First-principles data

compound & space group & system & method & remark & result \\
\hline
Ru(0001) with 1 ML of H in fcc sites & - & C atom (in C3H7O; bonded to 3 H and C; one of 2 alike) of reacted acetone (turned into C3H7O (with H from the slab, on Ru)), at a coverage of 0.99/nm² & RPBE ΔSCF on r2SCAN+rVV10 geometries & not checked against measurements; other products may be lower; the hole is probably overscreened in this small cell & core-level C 1s binding-energy shift (relative to C bonded to 3 H and C in gaseous acetone, after adding the adsorbate-free surface's work function) -1.44 eV \\
a-In–Ga–Zn–O with cation ratio In:Ga:Zn = 4:2:3 & - & H atom (neighbours In at 1.80 Å (which has 5 O), In at 2.25 Å (5 O); nearest O at 2.46 and 2.77 Å) at an O vacancy holding two H (charge +2; as one H on metal and a hydroxyl; the missing O was bonded to 3 In; nearest metals In at 2.1 Å, In at 2.5 Å, Zn at 2.8 Å, In at 2.9 Å and Zn at 3.4 Å) & r²SCAN & such values missed their lab check, which had only other elements; a learned potential made the glass & C_Q(²H) 0.055 MHz; quadrupole asymmetry parameter η 0.12 \\
V_O in a-In-Zn-O (In:Zn = 1:3) & - & E_F − E_CBM = 0, Δμ = 0 with respect to ½O2 & DD-PBE0 & a learned potential made the glass; not checked against measurements; some of its traps are shallow in r2SCAN, and may ionise in a larger cell & site-to-site variation (standard deviation) of ΔH_f for the defect with charge 0 0.34 eV \\
LuH2⁻ formation by electron attachment to gas-phase LuH3 with loss of a neutral hydrogen atom & - & - & PBE0-D3(BJ)//ωB97X-D3(BJ) & not checked against measurements & thermochemical onset at 0 K 2.04 eV \\
aqueous conversion of [Si(C7H4O3)(OH)3]⁻ (trigonal bipyramidal, singlet, ligand bound by 1 carboxyl O and 1 phenolic O) to [Si(C7H5O3)(OH)4]⁻ (trigonal bipyramidal, singlet, ligand bound by 1 phenolic O, protonated at carboxyl O) & - & balanced by liquid water; ligand, in any protonation state: salicylate & ωB97M-V/SMD//B3LYP-D4 with no outer waters & not checked against measurements & standard Gibbs energy difference (products − reactants) at 25 °C 32.0 kJ/mol \\
reaction MoOF4(g) + 5/2 SiH(CH3)3(g) → Mo(s) + 2 SiF(CH3)3(g) + 1/2 SiF4(g) + CO(g) + 5/2 H2(g) + 1/2 CH4(g) & - & - & r2SCAN+rVV10//rev-vdW-DF2 & this method missed its lab check, putting depositions too far uphill & reaction energy from total electronic energies -1.76 eV; reaction Gibbs energy at 200 °C with all gaseous species at partial pressures of 1 bar -3.76 eV; reaction Gibbs energy at 300 °C with all gaseous species at partial pressures of 1 bar -4.11 eV; reaction Gibbs energy at 400 °C with all gaseous species at partial pressures of 1 bar -4.46 eV \\
nucleophilic cleavage by F⁻ of the Si–N bond in the Si(OH)3-NH2 cluster model of Si3N4 in aqueous media & - & associative pathway, 2 additional explicit waters, etchant concentration 1 mol/L & LC-ωPBE-D3(BJ)/SMD//B3LYP-D4 & this method missed its lab check & free energy of the Si–N bond-breaking transition state TS4 relative to the isolated reactants at 25 °C 19.1 kJ/mol; ΔG of the product complex vs. separated reactants (25 °C) -9.4 kJ/mol \\
Si at the Σ5 symmetric tilt grain boundary on the (310) plane with [001] tilt axis in fcc Ir & - & A = 0.94 nm² per solute & GGA-PBEsol & the same calculation in r2SCAN missed its lab check & min E_seg vs. substitutional solute in bulk Ir (E_seg < 0: segregation favored) -0.86 eV \\
[Ru(H2O)6]²⁺ + CH2N5⁻ = [Ru(CH2N5)(H2O)5]⁺ + H2O (aqueous) & - & ligand, in any protonation state: 5-aminotetrazolate & ωB97M-V/SMD//B3LYP-D4 with 12 explicit outer waters & this method missed its lab check; the method's mean absolute error on like measurements is 1.8 log units; a structure keeps a stray imaginary mode & binding constant expressed as log10 K at 25 °C 9.7; standard Gibbs free energy of reaction at 25 °C -55.6 kJ/mol \\
short-circuited Ag(001)/KNbO3(001)/Ag(001) capacitor with a tetragonal P4mm film & - & film: 16 cation layers, terminations: NbO2 (bottom) and KO (top), electrodes: fcc Ag strained to the film, model: abrupt single-domain, polarization: up, spontaneously reversed from down & TASK on r2SCAN+rVV10 geometries & not checked against measurements; sensitive to the k-mesh; carriers spilled into the film in r2SCAN+rVV10, so barriers and fields reflect a pinned band edge, not the interface & out-of-plane electric field in the film (negative when opposite to the polarization) 4.4 MV/cm \\
zinc- and zirconium-codoped wurtzite GaN, with 16.7% and 16.7% of cation sites occupied, respectively & - & (0001) film, +2% biaxial strain, one Ga32Zn8Zr8N48 SQS, single-domain & r²SCAN & not checked against measurements & stress-form piezoelectric constant (e33) 2.16 C/m2; stress-form piezoelectric constant (e31) -0.29 C/m2; stress-form piezoelectric constant (e15) -0.15 C/m2; e31,f piezoelectric coefficient of a substrate-clamped film -1.23 C/m2 \\
clean W(110) surface & - & reaction [C5H7O2]* + Ta(NMe2)5 → NMe2* + [C5H7O2]Ta(NMe2)4* (Ta(NMe2)5 = pentakis(dimethylamido)tantalum) at a full inhibitor layer of acetylacetone (enol) (bound by Hacac → C5H7O2* + ½ H2; 2.7 per nm²), A = 1.48 nm², P = 10 Pa & transition-state theory on r2SCAN+rVV10 & not checked against measurements; from a constrained structure, not a true saddle; the final products' energy is unknown; with estimated vibrations & log10(r_net / s⁻¹) per site at 150 °C, competing reactions neglected -62.1; log10(r_net / s⁻¹) per site at 250 °C, competing reactions neglected -51.4; log10(r_net / s⁻¹) per site at 350 °C, competing reactions neglected -44.2 \\
amorphous In-Zn oxide (In:Zn = 5:1) & - & Zn atom (bonded to 5 O at 1.98 to 2.35 Å), defect-free, quenched sample 1 & HSE06 on r2SCAN geometries & such values missed their lab check; a learned potential made the glass & C_Q (e²qQ/h) of ⁶⁷Zn -16.8 MHz \\
Y2Pt & Pnma & r2SCAN structure, axes b < a < c & LAK + Boltzmann transport with a constant mean free path & not checked against measurements & relative resistivity change in a transverse magnetic field (orbital effect, averaged over three axes, B times mean free path of 100 T nm) 2.6 %; relative resistivity change in a transverse magnetic field (orbital effect, averaged over three axes, B times mean free path of 1000 T nm) 53 %; orbital contribution to the longitudinal magnetoresistance at Bλ = 100 T nm, averaged over x, y and z 0.93 %; orbital contribution to the longitudinal magnetoresistance at Bλ = 1000 T nm, averaged over x, y and z 15 % \\
amorphous ternary oxide containing indium and gallium in a mole ratio of 3 to 1 & - & H atom (of a hydroxyl; nearest O at 0.989 and 1.89 Å; its O has Ga at 2.12 Å (which has 5 O), In at 2.23 Å (5 O), In at 2.25 Å (5 O)) at interstitial H (charge +1; as a hydroxyl; nearest metals In at 2.4 Å, Ga at 2.6 Å, In at 2.7 Å, In at 2.9 Å and Ga at 3.2 Å) & HSE06 on r2SCAN geometries & such values missed their lab check, which had only other elements; a learned potential made the glass & C_Q(²H) 0.231 MHz; quadrupole asymmetry parameter η 0.03 \\
amorphous Si3N4 film surface with NH2 and NH site densities of 4.3 and 4.3 nm⁻², respectively & - & reaction N-H* + Ru(tmm)(CO)3 → N-Ru(CO)3(tmm·H)* (Ru(tmm)(CO)3 = tricarbonyl(trimethylenemethane)ruthenium) at a full inhibitor layer of benzoic acid (bound by PhCOOH + NH2* → C7H5O2* + NH3; 4.3 per nm²), less one molecule per cell,, supercell area of 1.16 nm² & optB88-vdW//r2SCAN+rVV10 & not checked against measurements; its edge-sharing tetrahedra may be unusually reactive; one patch of a glass that a learned potential made; the slab has a lower form & reaction energy from the separated reactants to the adsorbed products 1.56 eV \\
wurtzite GaN containing 33.3 at.% indium relative to total cations & - & (0001) film, ε_xx = ε_yy = -1%, single SQS cell (Ga32In16N48) & LDA & not checked against measurements & ε_⊥^S (static, E ⊥ c) 10.72; low-frequency dielectric constant for E ∥ c, clamped cell 11.96 \\
amorphous ternary oxide containing indium and gallium in a mole ratio of 1 to 2 & - & O atom (bonded to 2 In and 2 Ga; 3.42 Å from the defect) at an O vacancy holding one H (charge -1; as H on metal; the missing O was bonded to 4 In; nearest metals In at 2.0 Å, In at 2.1 Å, In at 2.2 Å, In at 2.8 Å and Ga at 3.3 Å) & r²SCAN & not checked against measurements; a learned potential made the glass; metals trap two of the electrons, and in HSE06 such forms are almost never as stable as charge +1; without the cell's charged background, about 0.2 eV higher per unit of positive charge; with the core hole its sign may differ & initial-state O 1s core-level binding energy shift relative to the O average in the defect-free film 0.22 eV; initial-state O 1s core-level binding energy shift relative to the same atom in the defect-free structure 0.21 eV \\
monoclinic HfO2 & - & C replacing O, oxygen site having 3 hafnium neighbours, mean distance 2.08 Å, excess of spin-up over spin-down worth 0 μB at charge +4 and 1 μB at charge +3, charge +3 relaxed to a metastable form & r²SCAN & it has rearranged away from the named sites; such values missed their lab check & lattice relaxation energy in charge state +4, starting from the relaxed structure of charge state +3 1.38 eV; Huang–Rhys factor in charge state +4, starting from the geometry of charge state +3 33; effective phonon frequency ħΩ for charge state +4 in the +4/+3 configuration coordinate diagram 37 meV; lattice relaxation energy in charge state +3, starting from the relaxed structure of charge state +4 1.11 eV; Huang–Rhys factor in charge state +3, starting from the geometry of charge state +4 27; effective phonon frequency ħΩ for charge state +3 in the +4/+3 configuration coordinate diagram 36 meV \\
o-phase Hf0.5Zr0.5O2(100) on an amorphous SiO2 layer & - & Zr atom (bonded to 6 O at 2.00 to 2.73 Å; 1.8 Å from the defect's centre; 1.3 Å into the orthorhombic Hf0.5Zr0.5O2 from the interface) at an O vacancy (charge 0; 0.4 Å into the orthorhombic Hf0.5Zr0.5O2 from the interface) in a stack & PBEsol ΔSCF on HSE06 geometries & atoms' shifts narrowly missed their lab check; one small model of the interface; the alloy is an ordered stand-in & core-level Zr 3d binding-energy shift (relative to the mean line inside the orthorhombic Hf0.5Zr0.5O2 without the defect) -1.45 eV; initial-state part of the Zr 3d shift (relative to the mean line inside the orthorhombic Hf0.5Zr0.5O2 without the defect) -0.98 eV; final-state contribution to the Zr 3d core-level shift relative to the average line inside defect-free orthorhombic Hf0.5Zr0.5O2 -0.47 eV \\
amorphous SiO2 surface carrying 4.1 × 10¹⁴ OH/cm² & - & band of the N-C stretch of CH2 bonded to C and N (mixed with the N-C stretch of CH3 bonded to N; skeletal bend at Hf bonded to two N and two O; 2 modes per cell) at the reacting site after the step O-H* + O-Hf(NEtMe)3* → (O)2Hf(NEtMe)2* + HNEtMe (earlier: Hf(NEtMe)4 binds at O-H and loses NEtMe as HNEtMe), simulation cell of 1.5 nm² & rev-vdW-DF2 & not checked against measurements; one small patch, and a learned potential made the glass; the product may have lower forms & out-of-plane IR intensity per cell 6.2 km/mol \\
underdense amorphous InGaZnO4 of density 5.24 g/cm³ & - & Zn atom (with a share of the trapped electrons; neighbours O at 2.00, 2.07 and 2.14 Å; nearest metal Ga at 2.55 Å; 1.75 Å from the defect) at an O vacancy (charge 0; the missing O was bonded to 1 Ga and 2 Zn; nearest metals Ga at 1.6 Å, Zn at 1.7 Å, Zn at 2.1 Å, Zn at 2.9 Å and Ga at 3.0 Å) & r²SCAN & not checked against measurements; a learned potential made the glass; includes a lasting rearrangement of the glass; with the core hole its sign may differ & initial-state Zn 1s core-level binding energy shift relative to the Zn average in the defect-free film 0.67 eV; initial-state Zn 1s core-level binding energy shift relative to the same atom in the defect-free structure 0.57 eV \\
cubic ScAl3 & Pm-3m, cubic & substrate-free layer, 1.02 nm thick, parallel to the (100) plane, thickness 5 atomic layers, two Al-terminated surfaces, plus an ordered top-side F adlayer, areal density 6 at./nm², T = 300 K, I ∥ [010] & PBEsol on rescaled r2SCAN geometries & not checked against measurements & ballistic Landauer conductance per width 5.66 G₀/nm; Sharvin conductance per unit area 0.431 ×10¹⁵ S/m²; ballistic conductance per unit area relative to bulk 0.737; conductivity normalised by its bulk value at the same constant τ 0.483; ballistic conductance ratio G/G_clean (same crystallographic direction) 0.820 \\
tetragonal RhLaGe3 & I4mm, tetragonal & relaxed using the r2SCAN functional & HSE & - & v_F (Fermi-surface average) 7.48 ×10⁵ m/s \\
TiN(001)/a-HfO2/TiN(001) stack with 5.2 extra O atoms per nm² & - & Ti atom (bonded to 1 C at 1.99 Å and 5 N at 2.09 to 2.32 Å; bonded to the added C; 2.0 Å into the electrode from the electrode's outer plane) at interstitial C (in the electrode's outer plane) in a stack & r²SCAN & one small model of the interface; the stack has a lower, rebuilt form; includes a wider rearrangement of the stack; atoms move off their sites & Bader charge on Ti in the ground state 1.83 e \\
gaseous Ni(PMe3)2 & - & - & PBE0-D3(BJ) & - & distance from the central Ni to the ligand P atom 2.100 Å; IAO atomic charge at the Ni center -0.28 e; Bader partial charge on the Ni centre -0.17 e \\
N(CH3)2* + SiI3* formation from SiI3N(CH3)2* on the (210) plane of TiSi with a terminating Si layer (unit cell edges b < c < a) & - & - & harmonic transition-state theory on r2SCAN+rVV10//rev-vdW-DF2 & the same calculation in rev-vdW-DF2 missed its lab check on barriers; an adsorbate has partly split; only an estimate, as no saddle converged; further bonds break past the saddle & log10 of the reverse rate constant in s⁻¹ at 300 °C, per site at unit coverages -3.7 \\
sinoite (Si2N2O) & - & pair made of an interstitial H atom and a vacancy on the O sublattice, charge -1, atom: Si with 1 H at 1.55 Å, 3 N at 1.79 to 2.02 Å and 1 Si at 2.45 Å, 1.2 Å from the defect & r²SCAN & - & ground-state Bader charge of Si 2.48 e; Δq_Bader(Si) relative to the pristine bulk -0.65 e \\
clean Cu(111) surface & - & reaction [C2H4S]H* + RuO4 → [C2H4S]ORuO2(OH)* at a full inhibitor layer of ethanethiol (bound by EtSH → C2H5S* + ½ H2; 6.1 per nm²), supercell area of 1.48 nm² & rev-vdW-DF2//r2SCAN+rVV10 & not checked against measurements & ΔE‡ relative to the separated reactants 0.31 eV \\
amorphous In-Ga-Zn oxide (In:Ga:Zn = 5:1:6) & - & O atom (bonded to 2 In and 1 Zn; to 2 In and 2 Zn without the defect; 1.61 Å from the defect) at interstitial H (charge +1; as a hydroxyl; nearest metals Zn at 2.4 Å, Zn at 2.4 Å, In at 2.5 Å, Zn at 2.8 Å and In at 2.9 Å) & r²SCAN & such values missed their lab check; a learned potential made the glass & NQCC C_Q for ¹⁷O 3.32 MHz; quadrupole asymmetry parameter η 0.33 \\
diamond cubic Si & Fd-3m, cubic & Mg substitutional, charge 0, spin 1, about C3v symmetry, nucleus: Si with 4 Si at 2.34 to 2.36 Å, 5.78 Å from the atom with the most spin, mean of 3 alike & DD-PBE0 on HSE06 geometries & - & local spin population from Voronoi analysis 0.009 electrons \\
clean Co(0001) surface & - & Br atom (bonded to 3 Co of the surface) of reacted HBr (split into Br (on Co) and H (on Co)), at a coverage of 1.19/nm² & r2SCAN ΔSCF on r2SCAN+rVV10 geometries & other products may be lower & binding energy of the Br 3d5/2 photoemission line (zero at the Fermi level, calibrated using one measured line) 69.02 eV \\